crystal; symmetry; method; result; observed
LaCo2Zn2; I4/mmm; r2SCAN; "theoretical density 7.47 g cm⁻³; formation energy with respect to competing phases 187 meV/atom; crystal binding energy relative to isolated atoms 3.32 eV/atom; total density of states (TDOS) at EF 0.55 per eV per atom"; -
silver cadmium iron selenide (Ag2CdFe2Se5); Cmc21; r2SCAN; "theoretical density 5.55 g cm⁻³; formation energy with respect to competing phases 25 meV/atom; crystal binding energy relative to isolated atoms 3.26 eV/atom"; -
Ca3H4Te; P4/mmm; r2SCAN; "theoretical density 3.10 g cm⁻³; formation energy with respect to competing phases 26 meV/atom; crystal binding energy relative to isolated atoms 3.19 eV/atom"; -
tantalum vanadium oxide (Ta7V2O9); P2/m; PBE; "theoretical density 11.46 g cm⁻³; formation energy with respect to competing phases 34 meV/atom; crystal binding energy relative to isolated atoms 7.29 eV/atom; total density of states (TDOS) at EF 0.42 per eV per atom"; -
CsC2N3; R3; r2SCAN; "theoretical density 3.52 g cm⁻³; formation energy with respect to competing phases 34 meV/atom; crystal binding energy relative to isolated atoms 5.25 eV/atom"; -
lithium barium fluoride (Li2BaF4); I422; r2SCAN; "theoretical density 3.78 g cm⁻³; formation energy with respect to competing phases 118 meV/atom; crystal binding energy relative to isolated atoms 4.74 eV/atom"; -
LaGaGe; P-3m1; r2SCAN; "theoretical density 6.56 g cm⁻³; formation energy with respect to competing phases 5 meV/atom; crystal binding energy relative to isolated atoms 4.40 eV/atom; total density of states (TDOS) at EF 0.22 per eV per atom"; -
RhTeI; P3m1; r²SCAN+rVV10; "theoretical density 7.13 g cm⁻³; formation energy with respect to competing phases 25 meV/atom; crystal binding energy relative to isolated atoms 3.65 eV/atom"; -
lithium silver manganese chloride (Li3Ag3Mn2Cl10); C2/m; r²SCAN+U+rVV10; "theoretical density 3.60 g cm⁻³; formation energy with respect to competing phases 20 meV/atom"; -
potassium nickel fluoride (K2NiF5); Cmc21; r²SCAN+U; "theoretical density 2.96 g cm⁻³; formation energy with respect to competing phases 31 meV/atom"; -
Si9C6N4; Cm; PBE; "theoretical density 3.11 g cm⁻³; formation energy with respect to competing phases 35 meV/atom; crystal binding energy relative to isolated atoms 6.24 eV/atom"; -
Na2Mn5Cl12; C2/m; r²SCAN+U+rVV10; theoretical density 2.69 g cm⁻³; -
Ba3AsI3; Pm-3m; r²SCAN+rVV10; "theoretical density 4.49 g cm⁻³; formation energy with respect to competing phases 74 meV/atom; crystal binding energy relative to isolated atoms 3.84 eV/atom"; -
MnSeO4; Pnma; r²SCAN+U+rVV10; "theoretical density 4.13 g cm⁻³; formation energy with respect to competing phases 74 meV/atom"; density 4.077 g/cm³ (β, ZnSO4 type, X-ray density)
lanthanum manganese iodide (La2Mn2I); P63/mmc; r2SCAN; "theoretical density 5.84 g cm⁻³; formation energy with respect to competing phases -5 meV/atom; crystal binding energy relative to isolated atoms 3.63 eV/atom; total density of states (TDOS) at EF 0.62 per eV per atom"; -
intermetallic ErNiAl4; Cmcm; r2SCAN; "theoretical density 5.51 g cm⁻³; formation energy with respect to competing phases -1 meV/atom; total density of states (TDOS) at EF 0.31 per eV per atom"; -